First-principles data

perovskite SrTiO3 with 1 La for Sr and 1 Al for Ti in 4 formula units, lowest arrangement found, (001) film at -3% biaxial strain, space group P2, pseudocubic axes a ≤ b by DFT-LDA (remark: the same calculation in PBEsol on the r2SCAN+rVV10 structure missed its lab check; for one orientation of the dopants) => ε∞,aa 5.69, clamped-ion permittivity along the b axis 5.82, optical-frequency dielectric constant for E ∥ c 5.61
silicon, substitutional Cr atom, neutral defect with 2 unpaired electrons by PBEsol (partly with r2SCAN force constants) + T-matrix (remark: not checked against measurements; leaves out scattering by the defect's spin or reorientation; from a small supercell, whose images affect the defect strongly) => phonon-scattering resonance frequency f_res 2.5 THz
amorphous SiO₂ with an OH coverage of 4.1 nm⁻², etch step (*O)3Si(OH) + HF(g) → (*O)2SiF(OH) + *OH (HF breaking the Si-O back bond, with a neighbouring group of the surface as the proton's relay), site with one Si atom initially bonded to four O atoms (1.59, 1.61, 1.64, 1.65 Å), 1.45 nm² surface cell by r2SCAN+rVV10 (remark: one patch of a glass that a learned potential made; one site of one small amorphous model; the surface is metastable, as it has a lower form) => lower bound on the barrier's imaginary frequency along the reaction coordinate at the transition state 217 cm⁻¹
amorphous InGaZnO4, O atom (bonded to 2 In and 2 Ga; 2.71 Å from the defect) at an O vacancy (charge 0; the missing O was bonded to 3 In and 1 Zn; nearest metals In at 1.5 Å, In at 2.0 Å, In at 2.4 Å, Zn at 2.5 Å and Zn at 3.1 Å) by r2SCAN meta-GGA (remark: not checked against measurements; a learned potential made the glass; with the core hole its sign may differ) => initial-state chemical shift of the O 1s binding energy from its mean in the defect-free film -0.20 eV, ΔEB(O 1s, initial state) with respect to the same site in the defect-free cell -0.17 eV
monoclinic HfO2 (space group P21/c), Si on Hf's site next to interstitial N, charge +2, C1 symmetry by RPBE at r2SCAN's lattice => mean separation of the defect's nitrogen atom from 2 neighbouring oxygen atoms 1.323 Å, mean separation of the defect's silicon atom from 2 neighbouring oxygen atoms 1.671 Å
ruthenium aluminide (space group Pm-3m), (5 -1 1) surface, unreconstructed, vicinal to Al-ended (100), lowest-energy edge termination in PBEsol at midway chemical potentials, whose least coordinated atom is Al with 6 neighbours, stoichiometric by r2SCAN+rVV10 on rescaled PBEsol geometries (remark: not checked against measurements) => workfunction 3.87 eV
pristine Mo(110), MoCl5 adsorbed on a full inhibitor layer of bis(dimethylamino)dimethylsilane (bound by SiMe2(NMe2)2 → SiC6H17N2* + ½ H2; 2.0 per nm²), cell footprint 1.54 nm² by r2SCAN+rVV10 (remark: not checked against measurements; the adsorbed precursor is ionized, so this holds only at about one per cell) => adsorption energy for molecular (undissociated) adsorption, negative if favorable -2.78 eV
bare monoclinic ZrO2(-111), Cl atom (bonded to 2 Zr of the surface) of reacted Si2Cl6 (split into Cl4Si2 (on O and Zr) and 2 × Cl (on Zr)), coverage 0.75 per nm² by r2SCAN+rVV10 (remark: other products may be lower) => length of the shortest bond from chlorine to surface zirconium 2.59 Å, distance from Cl to the farthest surface Zr atom bonded to it 2.98 Å, vertical position with respect to the top non-H surface atom prior to adsorption 0.9 Å
reaction Ru(C6H6)* + O* → Ru* + cyclo[CH(O)CHCHCHCHCH]* on Ru(10-15) by optB88-vdW//rev-vdW-DF2 (remark: the same calculation in rev-vdW-DF2 missed its lab check; the saddle is only one stage's, and another may be higher; DFT didn't follow the whole path) => energy barrier measured from the isolated adsorbed reactants 2.32 eV
CH3CH adsorbed on Si-terminated C49-TiSi2(021) (axes a < c < b) by rev-vdW-DF2 (remark: this method missed its lab check) => formation energy relative to CH₄(g) and H₂(g) 1.28 eV
shorted PbTiO₃-based FeCAP (P4mm phase, (001) orientation) with Al(001) electrodes, 17 cation planes thick, ending in TiO2, fcc Al strained to fit the film, abrupt single-domain model by LDA on r2SCAN+rVV10 geometries (remark: not checked against measurements; sensitive to the k-mesh; carriers spilled into the film in r2SCAN+rVV10, so barriers and fields reflect a pinned band edge, not the interface) => out-of-plane E-field in the film (negative if depolarizing) -0.6 MV/cm
amorphous In-Ga-Zn oxide (In:Ga:Zn = 10:1:1), O atom (bonded to 3 In and 1 Zn; 3.91 Å from the defect) at an O vacancy (charge 0; the missing O was bonded to 4 In; nearest metals In at 2.0 Å, In at 2.0 Å, In at 2.5 Å, In at 3.0 Å and Zn at 3.4 Å) by r2SCAN meta-GGA (remark: such values missed their lab check; a learned potential made the glass; it may ionize in a larger cell) => ¹⁷O C_Q -2.45 MHz, ηQ 0.67